[r²SCAN+rVV10] amorphous-phase As2Se3, reaction Se-Se + H2 → Se-H + H-Se of one molecule with one Se-Se bond, at one 2.37 Å bond picked as typical, with the attacked Se bonded to 1 Se and 1 As, and the leaving Se to 1 Se and 1 As at an angle of 101° to the bond, in the product (remark: a learned potential made the glass): net Bader charge of the selenium atom under attack = -0.09 e, Bader effective charge of the departing Se atom = -0.14 e, partial charge (Bader) on the attacking H of the molecule = -0.05 e, net Bader charge on the transferring H = -0.01 e